1. α-Al2O3 in R-3c, C on O's site next to a vacancy of O, charge +1, spin 1/2, about C1 symmetry, nucleus: Al with 4 O at 1.77 to 2.03 Å and 1 C at 1.87 Å, 1.87 Å from the atom with the most spin: HSE ²⁷Al quadrupolar coupling constant -16.8 MHz, asymmetry parameter η 0.46, Voronoi spin population of the atom 0.005 electrons, l = 0 projected spin population in the atom's PAW sphere -0.003 electrons, integrated p spin density inside the atomic PAW sphere -0.001 electrons, d-projected spin magnetization within the atom's PAW sphere 0.005 electrons
2. wurtzite AlN in P63mc, O on N's site next to a vacancy of N, charge +1, spin 1/2, about Cs symmetry, nucleus: Al with 3 N at 1.88 to 1.92 Å, 2.92 Å from the atom with the most spin: r2SCAN on HSE06 geometries ²⁷Al quadrupolar coupling constant 8.46 MHz, Voronoi spin population of the atom 0.097 electrons